crystal; space group; system; theory; remark; result
Cd1 Pb3 Se1 Te3; R3m; -; AM05; -; harmonic average of the effective mass of holes over crystal directions 0.281 m₀
Na1 P1 Sr1; F-43m; -; r²SCAN; -; ΔE_f -0.97 eV/atom
Au3 W2 Zn1; P4/mmm; -; HSE; -; electronic density of states near the Fermi level (within about 0.2 eV) 0.500 states/eV per atom
As5 Ga2 In3; R3m; +3% biaxial strain in the (0001) plane; B1WC; doubtful; theoretical bandgap 0.47 eV